Computed values

With MACE-MPA-0 (machine-learned potential), we obtain for Ag substituting for Cu in Y5CuTe4 [I4/m] (1 in 4) a substitutional energy of -0.1 eV.
Calculations on the point defect Hg(Zn) (site 1 of 2) in orthorhombic Mg₂CdZn₂O₅ [Imm2, No. 44] (1 in 10) with SG4 (remark: doubtful: it includes the strain energy of another functional's geometry) yield a substitutional energy of 2.5 eV.
With HSE06 hybrid DFT, we obtain for the point defect Zn(Ta) in beta-TaNO (1 in 8) a substitutional energy of 8.1 eV.
With HSE06 hybrid DFT, we obtain for the point defect As(P) (9-fold site) in hexagonal MgCo₆P₄ [P6̄m2, No. 187] (1 in 12) (remark: doubtful: the cell isn't fully relaxed) a substitutional energy of 1.5 eV.
Calculations on vanadium incorporated on the Cr sublattice (site 2 of 5) in tetragonal Nb₃Cr₅N₄ [P4mm, No. 99] (1 in 20) with GGA-PBEsol (remark: doubtful) yield a substitutional energy of -0.4 eV.
Calculations on the point defect Ge(O) in delafossite ScCuO₂ [R3̄m, No. 166] (1 in 14) with r2SCAN meta-GGA yield a substitutional energy of 7.6 eV.
Calculations on the point defect Ti(In) in delafossite AgInO₂ (1 in 7) with r2SCAN+SOC yield a substitutional energy of -3.3 eV.
Calculations on the point defect Sc(Ru) in B2 RuAl [Pm3̄m, No. 221] (1 in 16) with GGA-PBEsol yield a substitutional energy of 0.4 eV.
Calculations on Br substituting for O (next to 2 Si) in Bi2Si3O9 [P63/m] (1 in 18) with r2SCAN meta-GGA yield a substitutional energy of 6.8 eV.
Calculations on the point defect Mn(W) (next to 6 Mo and 2 W) in monoclinic W₂Mo [C2/m, No. 12] (1 in 16) with SevenNet-0 (machine-learned potential) yield a substitutional energy of -0.3 eV.
Calculations on the point defect Cl(N) in tetragonal Mn₇PdN₂ [P4/mmm, No. 123] (1 in 8) with PET-OMat-S (machine-learned potential) yield a substitutional energy of 4.4 eV.
Calculations on B substituting for Al (site 3 of 3) in In2Ga2Al3N7 [Cm] (1 in 6) with HSE06 hybrid DFT (remark: doubtful: it includes the strain energy of another functional's geometry) yield a substitutional energy of 2.8 eV.
With PET-OMat-S (machine-learned potential), we obtain for the point defect Fe(Ni) (site 1 of 2) in tetragonal CoPt₃Ni₂Si₆ [P4mm, No. 99] (1 in 8) a substitutional energy of 0.1 eV.
With rVV10, we obtain for the point defect Ta(Ti) in trigonal ZrTiSnS₆ [P3m1, No. 156] (1 in 4) a substitutional energy of 0.8 eV.
Calculations on the point defect As(Te) in rhombohedral PtTe [R3̄m, No. 166] (1 in 14) with PET-MAD-S 1.6 (machine-learned potential) (remark: doubtful: it includes the strain energy of another functional's geometry) yield a substitutional energy of 0.4 eV.
With GGA-PBEsol, we obtain for the point defect O(N) in NbO-type MoN (1 in 12) a substitutional energy of -2.5 eV.
With PET-MAD-S 1.6 (machine-learned potential), we obtain for the point defect Si(Al) (site 2 of 3) in monoclinic InGaAl₃N₅ [Cm, No. 8] (1 in 9) a substitutional energy of 0.4 eV.
Calculations on N substituting for C (site 1 of 3) in ZrTi5C6 [P-3m1] (1 in 24) with r2SCAN meta-GGA yield a substitutional energy of -2.3 eV.
Calculations on the point defect Cd(Zn) in monoclinic CaZnTeO₅ [C2/c, No. 15] (1 in 4) with r2SCAN meta-GGA yield a substitutional energy of 1.5 eV.
With BEEF-vdW, we obtain for the point defect Sn(Sb) (site 2 of 2) in monoclinic Y₅ScSb₆ [C2/m, No. 12] (1 in 18) (remark: doubtful: it includes the strain energy of another functional's geometry) a substitutional energy of 1.3 eV.
With PET-OMat-S (machine-learned potential), we obtain for Au substituting for Pd in BaCa3Pd [I4mm] (1 in 5) a substitutional energy of -0.2 eV.
With GGA-PBEsol, we obtain for the point defect Mo(W) in beta-WB (1 in 14) a substitutional energy of -0.3 eV.
Calculations on the point defect Ge(Al) in trigonal Ti₆Al₂N [P3̄m1, No. 164] (1 in 6) with GGA-PBEsol yield a substitutional energy of -0.7 eV.
With GGA-PBEsol, we obtain for the point defect Zn(Cu) in tetragonal RbCuO [I4/mmm, No. 139] (1 in 12) a substitutional energy of 0.6 eV.
With HSE06 hybrid DFT, we obtain for the point defect Mn(Zn) in kesterite-type Cu₂ZnSnS₄ (1 in 4) a substitutional energy of -0.4 eV.
With r2SCAN+D3(BJ)-ATM, we obtain for the point defect Sn(Al) in tetragonal AgCd₂AlS₄ [I4̄2m, No. 121] (1 in 4) a substitutional energy of 3.1 eV.
With r2SCAN+D3(BJ), we obtain for the point defect Bi(Ta) in rhombohedral TaMoS₄ [R3m, No. 160] (1 in 4) a substitutional energy of 5.6 eV.
With GGA-PBEsol, we obtain for the point defect Si(Sn) in rhombohedral Fe₂TlSnO₆ [R3, No. 146] (1 in 4) a substitutional energy of -2.5 eV.
Calculations on the point defect Sb(Cu) in cubic Cu [Fm3̄m, No. 225] (1 in 27) with PET-MAD-S 1.6 (machine-learned potential) yield a substitutional energy of 0.8 eV.
Calculations on W substituting for Sc in ScCuGa2 [P4/mmm] (1 in 8) with PET-OMat-S (machine-learned potential) yield a substitutional energy of 1.8 eV.
With PET-OMAD-S (machine-learned potential), we obtain for the point defect Ge(C) in hexagonal LaCo₃CuC [P6/mmm, No. 191] (1 in 6) a substitutional energy of 1.2 eV.
Calculations on the point defect Sn(Bi) in tetragonal Cs₂Sr₂AsBi [P4mm, No. 99] (1 in 4) with r2SCAN meta-GGA yield a substitutional energy of 1.8 eV.